Calculations on N on O's site near the interface of amorphous Al2O3 on amorphous InGaZn4O7 (6.4 Å into the amorphous InGaZn4O7 from interface 1, at a site bonded to 1 Ga + 1 In + 2 Zn) with HSE06 hybrid DFT (remark: one site in one model; a metastable level; the glass itself may hold the carrier; a nearby site is lower; a lower state of another sort isn't counted; includes a wider rearrangement of the stack; not converged with the cell's size; this method missed its lab check) yield an ε(+5/+4) − E_VBM, a-InGaZn4O7 of 1.62 eV, a (+5/+4) charge transition level below the CBM of amorphous InGaZn4O7 of 0.85 eV, an ε(+5/+4) − E_VBM, a-Al2O3 of 1.29 eV and a (+5/+4) charge transition level below the CBM of amorphous Al2O3 of 4.15 eV.